[PBE] CdSc2S4 (space group Ama2): directional harmonic mean hole mass ⟨1/m_h*⟩⁻¹ = 0.612 mₑ
[r2SCAN] HfZrPb2O6 (space group #99), on the lattice of Pb2ZrTiO6: directional harmonic mean hole mass ⟨1/m_h*⟩⁻¹ = 0.538 mₑ
[PBEsol] AlGaSc2O6 (space group #146): directional harmonic mean hole mass ⟨1/m_h*⟩⁻¹ = 1.584 mₑ
[PBEsol] Cs4BiNbCl12 (space group R-3m): directional harmonic mean hole mass ⟨1/m_h*⟩⁻¹ = 3.286 mₑ